First-principles data

When Pnma Ni2Si(100) on C2/m BiS2(10-1) is calculated with r2SCAN+rVV10 with HSE06 band edges (remark: this method failed a lab check: a barrier's change between two metals on one substrate), the electron barrier is 0.38 eV.

When SrPbHg2F8 (No. 119) is calculated with r2SCAN meta-GGA, the field gradient Vzz (Pb) is 0.92 ×10²¹ V/m².

When VAuGa (No. 129) is calculated with r2SCAN meta-GGA, the field gradient Vzz (Au) is -11.2 ×10²¹ V/m² and the field gradient's asymmetry (Au) is 0.00.

We ran r2SCAN meta-GGA on NaCrPuO6 (No. 14) and found that its magnetisation is 0.27 T.